Calculated properties

Al2 Ga1 O12 P3 (C2); PBE; mixing energy relative to GaPO<sub>4</sub> and AlPO<sub>4</sub> in the P3121 structure 0.427 meV atom⁻¹